First-principles data

With r2SCAN+rVV10, we obtain for one CO molecule in a-SiO2 (passing through a ring of 9 Si and 9 O at one periodic cell's bottleneck, centred 2.56 Å from the nearest atom of the undisturbed structure, closest contact 2.74 Å between C of the gas and O of the glass) (remark: a learned potential made the glass) a length of the activated jump of 3.2 Å, a largest shift in position of a glass atom from before to after the hop of 0.2 Å, a single-jump Ea from the less stable side (coarser settings) of 0.03 eV and an Em of that single hop from its lower-energy site (coarser settings) of 0.22 eV.

Calculations on one HCl molecule in OSG (SiCOH) with one methyl group per Si atom (modeled as Si22C22O33H66) (bottleneck of one cell, d(center–nearest atom) = 1.66 Å in the unperturbed host, guest–host d_min = 1.85 Å for H···H) with r2SCAN+rVV10 (remark: the glass is a bond-switching model; a lower path may be missing) yield a length of the activated jump of 2.3 Å, a largest shift in position of a glass atom from before to after the hop of 1.3 Å, a single-jump Ea from the less stable side (coarser settings) of 0.03 eV and an Em of that single hop from its lower-energy site (coarser settings) of 0.20 eV.

With r2SCAN+rVV10, we obtain for one NH3 molecule in fluorosilicate glass (SiOF) with 7% F (modelled as Si36F8O68) (at one cell's bottleneck, in a ring of 8 Si and 8 O atoms, centred 1.71 Å from the nearest atom of the undisturbed glass, closest contact H to O 2.15 Å) (remark: the glass is a bond-switching model; a lower path may be missing) a length of the activated jump of 2.5 Å, a largest shift in position of a glass atom from before to after the hop of 1.1 Å, a single-jump Ea from the less stable side (coarser settings) of 0.06 eV and an Em of that single hop from its lower-energy site (coarser settings) of 0.82 eV.

With r2SCAN+rVV10, we obtain for one N2 molecule in porous organosilicate glass (SiCOH) with two methyl groups to three Si (modelled as Si27C18O45H54) (at one cell's bottleneck, centred 2.82 Å from the nearest atom of the undisturbed glass, closest contact N to H 2.87 Å) (remark: the glass is a bond-switching model; a lower path may be missing; the top is approximate, as no saddle converged) a length of the activated jump of 0.8 Å, a largest shift in position of a glass atom from before to after the hop of 0.1 Å, a single-jump Ea from the less stable side (coarser settings) of 0.00 eV and an Em of that single hop from its lower-energy site (coarser settings) of 0.00 eV.

With r2SCAN+rVV10, we obtain for one HCl molecule in organosilicate glass (SiCOH) with CH3/Si = 1/3 (Si30C10O55H30 model) (bottleneck of one cell, d(center–nearest atom) = 1.48 Å in the unperturbed host, guest–host d_min = 1.78 Å for H···H) (remark: the glass is a bond-switching model; the top is approximate, as no saddle converged) a length of the activated jump of 5.8 Å, a largest shift in position of a glass atom from before to after the hop of 0.2 Å, a single-jump Ea from the less stable side (coarser settings) of 0.40 eV and an Em of that single hop from its lower-energy site (coarser settings) of 0.46 eV.

Calculations on one Xe atom in phosphosilicate glass with one P to eight Si (modelled as Si32P4O74) (at one cell's bottleneck, in a ring of 9 Si, 1 P and 10 O atoms, centred 2.21 Å from the nearest atom of the undisturbed glass, closest contact Xe to O 2.89 Å) with r2SCAN+rVV10 (remark: the glass is a bond-switching model) yield a length of the activated jump of 6.7 Å, a largest shift in position of a glass atom from before to after the hop of 0.4 Å, a single-jump Ea from the less stable side (coarser settings) of 1.48 eV and an Em of that single hop from its lower-energy site (coarser settings) of 2.03 eV.

Calculations on one He atom in a-HfSiO4 (at the bottleneck of one simulation cell, within a ring of 3 Hf, 4 Si and 7 O, centered 1.92 Å from the nearest atom of the unperturbed glass, shortest contact He···O 2.16 Å) with r2SCAN+rVV10 (remark: a learned potential made the glass) yield a length of the activated jump of 4.6 Å, a largest shift in position of a glass atom from before to after the hop of 0.1 Å, a single-jump Ea from the less stable side (coarser settings) of 0.61 eV and an Em of that single hop from its lower-energy site (coarser settings) of 0.75 eV.

With r2SCAN+rVV10, we obtain for one H2 molecule in amorphous SiOCN with 11 at.% H (Si40O40N18C10H14 model) (at the bottleneck of one simulation cell, within a ring of 7 Si, 2 N and 5 O, centered 1.76 Å from the nearest atom of the unperturbed glass, shortest contact H···O 2.10 Å) (remark: the glass is a bond-switching model) a length of the activated jump of 6.1 Å, a largest shift in position of a glass atom from before to after the hop of 0.0 Å, a single-jump Ea from the less stable side (coarser settings) of 1.09 eV and an Em of that single hop from its lower-energy site (coarser settings) of 1.09 eV.

Calculations on one CH4 molecule in amorphous Si:H at 10 at.% H concentration (cell composition H12Si108) (at the bottleneck of one cell, 11-membered Si ring, centered 0.84 Å from the nearest atom of the unperturbed glass, shortest contact H–H 1.86 Å) with r2SCAN+rVV10 (remark: a learned potential made the glass) yield a length of the activated jump of 6.4 Å, a largest shift in position of a glass atom from before to after the hop of 2.0 Å, a single-jump Ea from the less stable side (coarser settings) of 1.32 eV and an Em of that single hop from its lower-energy site (coarser settings) of 2.71 eV.

Calculations on one Ne atom in SiO2 (amorphous, Si:OH = 6:1, model formula Si36O75H6) (passing through a ring of 12 Si and 12 O at one periodic cell's bottleneck, centred 2.45 Å from the nearest atom of the undisturbed structure, closest contact 2.58 Å between Ne of the gas and O of the glass) with r2SCAN+rVV10 (remark: the glass is a bond-switching model) yield a length of the activated jump of 3.4 Å, a largest shift in position of a glass atom from before to after the hop of 0.1 Å, a single-jump Ea from the less stable side (coarser settings) of 0.09 eV and an Em of that single hop from its lower-energy site (coarser settings) of 0.17 eV.

With r2SCAN+rVV10, we obtain for one NO molecule in amorphous SiCN:H with a hydrogen content of 39 at.% (simulation cell Si36N22C28H54) (at the bottleneck of one simulation cell, centered 1.95 Å from the nearest atom of the unperturbed glass, shortest guest–host contact N···H 2.12 Å) (remark: the glass is a bond-switching model; the search can miss sites where the gas takes an electron or reacts) a length of the activated jump of 3.6 Å, a largest shift in position of a glass atom from before to after the hop of 0.6 Å, a single-jump Ea from the less stable side (coarser settings) of 0.23 eV and an Em of that single hop from its lower-energy site (coarser settings) of 0.37 eV.